Computed values

Q: What does rev-vdW-DF2//r2SCAN+rVV10 give for the reaction O-WCl4* + AlEt3 → O-WEtCl3* + AlEt2Cl (ligand swap with a co-reactant; following O-H* + WCl5 → O-WCl4* + HCl; the grafted W is bonded to one O and one OH of the surface) on α-cristobalite SiO2(101) with 4.9 single silanols per nm² (1.63 nm² cell) (remark: not checked against measurements; a lower path may exist)?
A: The ΔE‡ (from the adsorbed state) is 0.16 eV, the TS energy vs. separated reactants is -0.98 eV, the ΔE‡_rev (adsorbed products) is 0.81 eV and the ΔE‡_overall, largest rise from any state to a subsequent one, desorption step included is 1.04 eV.